formula; space group; system; theory; remark; result
AgNi2Sn intermetallic; No. 225; -; SCAN; -; "density of states within about 0.2 eV of the Fermi level 0.528 states/eV per atom; mean Fermi velocity 6.598 10⁵ m/s"
AgSn3; P-3m1; -; PBEsol; -; "density of states within about 0.2 eV of the Fermi level 0.494 states/eV per atom; mean Fermi velocity 9.250 10⁵ m/s; Drude plasma energy (mean over directions) 8.106 eV; Drude plasma energy (in the basal plane) 8.839 eV; Drude plasma energy (along c) 6.394 eV; resistivity times mean free path, ρλ (mean over directions) 8.850 10⁻¹⁶ Ω m²"
NbMo2Al intermetallic; No. 123; -; PBEsol; -; "density of states within about 0.2 eV of the Fermi level 0.849 states/eV per atom; mean Fermi velocity 3.614 10⁵ m/s; shear modulus (Hill average) 78.29 GPa; Young's modulus (Hill average) 208.2 GPa; elastic constant C11 278.8 GPa; elastic constant C12 158.4 GPa"
CsCl-type MgPd; Pm-3m; -; PBE; -; "density of states within about 0.2 eV of the Fermi level 0.448 states/eV per atom; mean Fermi velocity 7.886 10⁵ m/s"
TaGe3; I4/mmm; -; r2SCAN; -; "density of states within about 0.2 eV of the Fermi level 0.644 states/eV per atom; mean Fermi velocity 5.954 10⁵ m/s"
CsN2 (cesium nitride); No. 139; using the CsO2 cell parameters; r2SCAN; -; "density of states within about 0.2 eV of the Fermi level 0.583 states/eV per atom; mean Fermi velocity 4.094 10⁵ m/s; Drude plasma energy (mean over directions) 3.700 eV; Drude plasma energy (in the basal plane) 3.296 eV; Drude plasma energy (along c) 4.398 eV; resistivity times mean free path, ρλ (mean over directions) 17.29 10⁻¹⁶ Ω m²"
AlB2-type ZrB2; P6/mmm; -; r2SCAN; -; "density of states within about 0.2 eV of the Fermi level 0.100 states/eV per atom; Drude plasma energy (mean over directions) 4.510 eV; Drude plasma energy (in the basal plane) 4.582 eV; Drude plasma energy (along c) 4.363 eV; resistivity times mean free path, ρλ (mean over directions) 23.22 10⁻¹⁶ Ω m²; resistivity times mean free path, ρλ (in the basal plane) 22.45 10⁻¹⁶ Ω m²"
ordered Hf0.25Zr0.75N; No. 123; -; PBEsol; -; "density of states within about 0.2 eV of the Fermi level 0.308 states/eV per atom; shear modulus (Hill average) 162.2 GPa; Young's modulus (Hill average) 406.1 GPa; elastic constant C11 473.8 GPa; elastic constant C12 230.1 GPa; elastic constant C13 110.9 GPa"
L10 NiCu; -; -; LDA; doubtful; density of states within about 0.2 eV of the Fermi level 1.089 states/eV per atom
W3Mo2; I4/mmm; -; AM05; -; density of states within about 0.2 eV of the Fermi level 0.504 states/eV per atom
Li2AuGe (lithium gold germanide); No. 216; -; rSCAN; -; "density of states within about 0.2 eV of the Fermi level 0.249 states/eV per atom; mean Fermi velocity 10.07 10⁵ m/s"
AlB2-type ScB2; No. 191; 6 GPa; RPBE; -; "density of states within about 0.2 eV of the Fermi level 0.296 states/eV per atom; mean Fermi velocity 6.124 10⁵ m/s"